First-principles data

When Ta2FeBa3O9 (#12) is calculated with r2SCAN+U shifted to the HSE06 gap, the refractive index at long wavelengths is 2.13, the electronic permittivity is 4.55, the refractive index at 589 nm is 2.20, the birefringence at long wavelengths is 0.025, the birefringence at 589 nm is 0.034 and the onset of direct absorption at 1 per μm is 2.86 eV.
When InKFr2Br6 (#225) is calculated with r2SCAN+rVV10 shifted to the HSE06 gap, the refractive index at long wavelengths is 1.77, the electronic permittivity is 3.14, the refractive index at 589 nm is 1.81, the Abbe number is 29, the onset of direct absorption at 1 per μm is 4.09 eV and the calculated onset above band gap is 0.35 eV.
When Bi2Cs3F9 (#150) is calculated with r2SCAN shifted to the HSE06 gap, the refractive index at long wavelengths is 1.54, the electronic permittivity is 2.36, the refractive index at 589 nm is 1.55, the birefringence at long wavelengths is 0.010, the birefringence at 589 nm is 0.011 and the Abbe number is 42.
When TaCa2K3O6 (#12) is calculated with r2SCAN shifted to the HSE06 gap, the refractive index at long wavelengths is 1.81, the electronic permittivity is 3.28, the refractive index at 589 nm is 1.84, the birefringence at long wavelengths is 0.037, the birefringence at 589 nm is 0.039 and the Abbe number is 40.
When AgBi3O6 (P2/m) is calculated with r2SCAN shifted to the HSE06 gap, the refractive index at long wavelengths is 2.64, the electronic permittivity is 6.97, the refractive index at 589 nm is 2.62, the birefringence at long wavelengths is 0.331, the birefringence at 589 nm is 0.660 and the onset of direct absorption at 1 per μm is 1.66 eV.
We ran r2SCAN+rVV10 shifted to the HSE06 gap on BaPu2Cl8 (P-1) and found that its refractive index at long wavelengths is 1.85, its electronic permittivity is 3.43, its refractive index at 589 nm is 1.88, its birefringence at long wavelengths is 0.045, its birefringence at 589 nm is 0.050 and its Abbe number is 36.
We ran r2SCAN shifted to the HSE06 gap on ZrMnSe3 (#12) and found that its refractive index at long wavelengths is 3.11, its electronic permittivity is 9.68, its refractive index at 589 nm is 3.77, its birefringence at long wavelengths is 0.049, its birefringence at 589 nm is 0.447 and its onset of direct absorption at 1 per μm is 1.68 eV.
When C7H17Cl3NOTa (P-1) is calculated with r2SCAN+rVV10 shifted to the HSE06 gap, the refractive index at long wavelengths is 1.71, the electronic permittivity is 2.92, the refractive index at 589 nm is 1.74, the birefringence at long wavelengths is 0.073, the birefringence at 589 nm is 0.086 and the Abbe number is 28.
When Fe2KRbSe4 (#5) is calculated with r2SCAN+rVV10 shifted to the HSE06 gap, the refractive index at long wavelengths is 2.41, the electronic permittivity is 5.79, the refractive index at 589 nm is 2.82, the birefringence at long wavelengths is 0.248, the birefringence at 589 nm is 0.430 and the onset of direct absorption at 1 per μm is 2.25 eV.
We ran r2SCAN+rVV10 shifted to the HSE06 gap on Na2CaCeTe4 (P2/m) and found that its refractive index at long wavelengths is 2.69, its electronic permittivity is 7.25, its refractive index at 589 nm is 3.66, its birefringence at long wavelengths is 0.249, its birefringence at 589 nm is 0.603 and its onset of direct absorption at 1 per μm is 1.60 eV.
We ran r2SCAN shifted to the HSE06 gap on PdNd2BaO5 (#127) and found that its refractive index at long wavelengths is 2.16, its electronic permittivity is 4.66, its refractive index at 589 nm is 2.22, its birefringence at long wavelengths is 0.055, its birefringence at 589 nm is 0.068 and its Abbe number is 28.
We ran r2SCAN shifted to the HSE06 gap on ScOF (#92) and found that its refractive index at long wavelengths is 1.77, its electronic permittivity is 3.13, its refractive index at 589 nm is 1.79, its birefringence at long wavelengths is 0.053, its birefringence at 589 nm is 0.055 and its Abbe number is 44.
We ran r2SCAN shifted to the HSE06 gap on Al14Mg3O24 (#8) and found that its refractive index at long wavelengths is 1.67, its electronic permittivity is 2.80, its refractive index at 589 nm is 1.69, its birefringence at long wavelengths is 0.007, its birefringence at 589 nm is 0.007 and its Abbe number is 81.
When MoV2Se4S2 (#156) is calculated with r2SCAN+rVV10 shifted to the HSE06 gap, the refractive index at long wavelengths is 3.65, the electronic permittivity is 13.3, the refractive index at 589 nm is 3.72, the birefringence at long wavelengths is 0.877, the birefringence at 589 nm is 1.248 and the onset of direct absorption at 1 per μm is 1.16 eV.
We ran r2SCAN+U shifted to the HSE06 gap on VNa2F6 (#12) and found that its refractive index at long wavelengths is 1.50, its electronic permittivity is 2.26, its refractive index at 589 nm is 1.52, its birefringence at long wavelengths is 0.019, its birefringence at 589 nm is 0.021 and its Abbe number is 41.
When CaMn(PO4)2 (P-3) is calculated with r2SCAN+U shifted to the HSE06 gap, the refractive index at long wavelengths is 1.98, the electronic permittivity is 3.90, the refractive index at 589 nm is 2.07, the birefringence at long wavelengths is 0.062, the birefringence at 589 nm is 0.075 and the Abbe number is 12.
We ran r2SCAN shifted to the HSE06 gap on AlBaH5 (#33) and found that its refractive index at long wavelengths is 2.03, its electronic permittivity is 4.14, its refractive index at 589 nm is 2.11, its birefringence at long wavelengths is 0.010, its birefringence at 589 nm is 0.008 and its Abbe number is 19.
We ran r2SCAN+rVV10 shifted to the HSE06 gap on C18H16Cl4N2O2 (#2) and found that its refractive index at long wavelengths is 1.92, its electronic permittivity is 3.67, its refractive index at 589 nm is 2.08, its birefringence at long wavelengths is 0.654, its birefringence at 589 nm is 0.939 and its onset of direct absorption at 1 per μm is 2.58 eV.
When InYTe2 (#38) is calculated with r2SCAN+rVV10 shifted to the HSE06 gap, the refractive index at long wavelengths is 5.13, the electronic permittivity is 26.3, the refractive index at 589 nm is 3.26, the birefringence at long wavelengths is 2.682, the birefringence at 589 nm is 2.686 and the onset of direct absorption at 1 per μm is 0.41 eV.
We ran r2SCAN shifted to the HSE06 gap on NpBi2O6 (#58) and found that its refractive index at long wavelengths is 2.19, its electronic permittivity is 4.79, its refractive index at 589 nm is 2.27, its birefringence at long wavelengths is 0.158, its birefringence at 589 nm is 0.163 and its Abbe number is 18.
We ran r2SCAN shifted to the HSE06 gap on Ca2MgO3 (Immm) and found that its refractive index at long wavelengths is 1.81, its electronic permittivity is 3.28, its refractive index at 589 nm is 1.84, its birefringence at long wavelengths is 0.004, its birefringence at 589 nm is 0.004 and its Abbe number is 44.
When MoSn2O6 (#150) is calculated with r2SCAN+U shifted to the HSE06 gap, the refractive index at long wavelengths is 2.21, the electronic permittivity is 4.90, the refractive index at 589 nm is 2.31, the birefringence at long wavelengths is 0.138, the birefringence at 589 nm is 0.140 and the onset of direct absorption at 1 per μm is 1.81 eV.
We ran r2SCAN+rVV10 shifted to the HSE06 gap on C4H12B10O4 (P-1) and found that its refractive index at long wavelengths is 1.72, its electronic permittivity is 2.95, its refractive index at 589 nm is 1.74, its birefringence at long wavelengths is 0.099, its birefringence at 589 nm is 0.104 and its Abbe number is 50.
When SnK6I8 (#225) is calculated with r2SCAN+rVV10 shifted to the HSE06 gap, the refractive index at long wavelengths is 1.86, the electronic permittivity is 3.45, the refractive index at 589 nm is 1.94, the Abbe number is 14, the onset of direct absorption at 1 per μm is 3.77 eV and the calculated onset above band gap is 0.10 eV.
We ran r2SCAN shifted to the HSE06 gap on BaAg4Se3 (Cmcm) and found that its refractive index at long wavelengths is 3.00, its electronic permittivity is 8.99, its refractive index at 589 nm is 3.28, its birefringence at long wavelengths is 0.163, its birefringence at 589 nm is 0.202 and its onset of direct absorption at 1 per μm is 0.88 eV.
When TiP2H8Br6 (#164) is calculated with r2SCAN+rVV10 shifted to the HSE06 gap, the refractive index at long wavelengths is 2.07, the electronic permittivity is 4.28, the refractive index at 589 nm is 2.24, the birefringence at long wavelengths is 0.023, the birefringence at 589 nm is 0.018 and the Abbe number is 5.9.
We ran r2SCAN shifted to the HSE06 gap with spin–orbit coupling on BiBa2Na2Sb (#187) and found that its refractive index at long wavelengths is 3.12, its electronic permittivity is 9.71, its refractive index at 589 nm is 3.54, its birefringence at long wavelengths is 0.058, its birefringence at 589 nm is 0.131 and its onset of direct absorption at 1 per μm is 1.00 eV.
We ran r2SCAN+rVV10 shifted to the HSE06 gap on C14H8N2O8 (P-1) and found that its refractive index at long wavelengths is 1.79, its electronic permittivity is 3.22, its refractive index at 589 nm is 1.85, its birefringence at long wavelengths is 0.417, its birefringence at 589 nm is 0.476 and its Abbe number is 18.
When K2SeCl8 (C2/m) is calculated with r2SCAN+rVV10 shifted to the HSE06 gap, the refractive index at long wavelengths is 2.02, the electronic permittivity is 4.10, the refractive index at 589 nm is 2.17, the birefringence at long wavelengths is 0.273, the birefringence at 589 nm is 0.389 and the Abbe number is 7.4.
We ran r2SCAN shifted to the HSE06 gap with spin–orbit coupling on AgIrTe2 (R-3m) and found that its refractive index at long wavelengths is 3.43, its electronic permittivity is 11.7, its refractive index at 589 nm is 3.95, its birefringence at long wavelengths is 0.052, its birefringence at 589 nm is 0.429 and its onset of direct absorption at 1 per μm is 1.47 eV.
When Rb3AcU2O9 (P-3m1) is calculated with r2SCAN shifted to the HSE06 gap, the refractive index at long wavelengths is 1.97, the electronic permittivity is 3.90, the refractive index at 589 nm is 2.03, the birefringence at long wavelengths is 0.002, the birefringence at 589 nm is 0.003 and the Abbe number is 25.
When Rb3Tl3MgCl8 (R-3m) is calculated with r2SCAN+rVV10 shifted to the HSE06 gap, the refractive index at long wavelengths is 1.72, the electronic permittivity is 2.97, the refractive index at 589 nm is 1.76, the birefringence at long wavelengths is 0.024, the birefringence at 589 nm is 0.028 and the Abbe number is 29.